Calculations on RbMgHgBr5 [C2/c] with r2SCAN+rVV10 yield a mean Rb Bader volume of 28.7 Å3, a mean Mg Bader volume of 6.1 Å3, a mean Hg Bader volume of 26.4 Å3 and a mean Br Bader volume of 39.2 Å3. With r2SCAN meta-GGA, we obtain for La2AgZn2 [C2/m] a volume per atom of 24.9 Å³/atom. With r2SCAN+rVV10, we obtain for RbSe6Tl3U2 [C2/m] a volume per atom of 31.4 Å³/atom. With HSE06 hybrid DFT, we obtain for C2H5CuO4P [P21/c] a calculated E_g^dir of 4.27 eV.